Computed values

| crystal | space group | case | theory | remark | E_form [eV] |
|---|---|---|---|---|---|
| Sc2ZrGaN | P4/mmm | neutral native Zr interstitial (Zr_i), 30-atom host supercell, chemical potentials taken from the elemental phases | mBEEF | doubtful: it includes the strain energy of another functional's geometry | 3.99 |
| Cs2Tl3Br5 | C2/m | neutral F interstitial (F_i), 30-atom host supercell, chemical potentials taken from the elemental phases | hybrid DFT (HSE06) | doubtful: it includes the strain energy of another functional's geometry | -1.07 |
| Y2CuGeBi | P6_3/mmc | neutral Y vacancy (V_Y), 30-atom host supercell, chemical potentials taken from the elemental phases | MACE-MPA-0 (machine-learned potential) | - | 3.22 |
| ScAg8Zn4 | C2/m | neutral Ag vacancy (V_Ag) (12-fold site), 26-atom host supercell, chemical potentials taken from the elemental phases | hybrid DFT (HSE06) | doubtful: it includes the strain energy of another functional's geometry | 0.70 |
| Ba5Ag2Sn | Fmmm | neutral Ba vacancy (V_Ba) (site 1 of 3), 32-atom host supercell, chemical potentials taken from the elemental phases | hybrid DFT (HSE06) | doubtful: it includes the strain energy of another functional's geometry | 0.49 |
| Ga7P3Sb4 | Cm | neutral Ga vacancy (V_Ga) (site 7 of 7), 42-atom host supercell, chemical potentials taken from the elemental phases | DFT (r2SCAN) | - | 1.68 |
| Co3CuAl4 | P4/mmm | neutral Co vacancy (V_Co) (site 2 of 2), 32-atom host supercell, chemical potentials taken from the elemental phases | DFT (r2SCAN) | - | 1.21 |
| Rh2Ga5 | P-1 | neutral B interstitial (B_i), 28-atom cell, Ga-rich growth conditions | r²SCAN+SOC | doubtful: it includes the strain energy of another functional's geometry | 2.09 |
| WMo3S6Te2 | P-6m2 | neutral S vacancy (V_S) (site 1 of 3), 36-atom host supercell, chemical potentials taken from the elemental phases | rVV10 | - | 3.21 |
| V16SiC4 | C2/m | neutral vanadium vacancy (Vac_V) (site 3 of 6), 42-atom host supercell, chemical potentials taken from the elemental phases | hybrid DFT (HSE06) | doubtful: it includes the strain energy of another functional's geometry | 2.24 |
| CoPtNi6 | P-6m2 | neutral H interstitial (H_i), 24-atom host supercell, chemical potentials taken from the elemental phases | rev-vdW-DF2 | doubtful: it includes the strain energy of another functional's geometry | 0.11 |
| RbLiCd3O4 | Cm | neutral O vacancy (V_O) (site 1 of 4), 27-atom host supercell, chemical potentials taken from the elemental phases | PBEsol+D3 | doubtful: it includes the strain energy of another functional's geometry | 3.22 |